Simulation summary

At the PBEsol on rescaled r²SCAN geometries level, I at an interstitial site in AlNi [Pm-3m] (I takes a site of Al and pushes that atom out, under 1 bar of I2, if no compound forms) (remark: not checked against measurements; the lowest interstitial has a host atom off its site, which may take a high barrier to reach; the small cell strains the interstitial, raising its energy) shows a log10 of the solubility in I atoms per host atom (100 °C) of -123.1, a log10 of the solubility in I atoms per host atom (400 °C) of -69.6 and a log10 of the solubility in I atoms per host atom (800 °C) of -44.7.
At the r²SCAN+rVV10 on rescaled r²SCAN geometries level, I bound to a monovacancy in Pt [Fm-3m] (vacancies in equilibrium, under 1 bar each of HI and H2, if no compound forms) (remark: not checked against measurements; run without spin, though r2SCAN would give the crystal moments) shows a log10 of the solubility in I atoms per host atom (100 °C) of -37.5, a log10 of the solubility in I atoms per host atom (400 °C) of -22.7 and a log10 of the solubility in I atoms per host atom (800 °C) of -15.8.
According to r²SCAN+rVV10 on rescaled r²SCAN geometries, interstitial I in OsAl [Pm-3m] (I takes a site of Al and pushes that atom out, under 1 bar of I2, if no compound forms) (remark: not checked against measurements; the lowest interstitial has a host atom off its site, which may take a high barrier to reach; the small cell strains the interstitial, raising its energy) has a log10 of the solubility in I atoms per host atom (100 °C) of -142.5, a log10 of the solubility in I atoms per host atom (400 °C) of -81.0 and a log10 of the solubility in I atoms per host atom (800 °C) of -52.4.